- monoclinic HfO2 (-111) surface after fluorination (18.3 × 10¹⁴ F atoms/cm²), C atom (bonded to 2 H, O and C; C-O 1.46 Å, C-C 1.50 Å) of intact adsorbed Si(OEt)4, 0.76 nm⁻² coverage: PBEsol ΔSCF on r2SCAN+rVV10 geometries (remark: not checked against measurements; the surface is metastable, as it has a lower form; a bond of the surface opens) core-level C 1s binding-energy shift (relative to C bonded to 2 H, O and C in gaseous Si(OEt)4) 0.81 eV
- α-cristobalite SiO2(101) slab with single (Q3) silanols at a coverage of 4.9 nm⁻², C atom (in C6H15O6Si; bonded to 3 H and C; one of 3 alike) of the adsorbed product of the step O-Si(OEt)3* + O3 → O-Si(OEt)2(OCHMe-OOOH)* (earlier: Si(OEt)4 binds at O-H and loses OEt as EtOH), 0.61 nm⁻² coverage: HSE06 ΔSCF on r2SCAN+rVV10 geometries (remark: not checked against measurements; the product may have lower forms) core-level C 1s binding-energy shift (relative to C bonded to 3 H and C in gaseous Si(OEt)4) 0.32 eV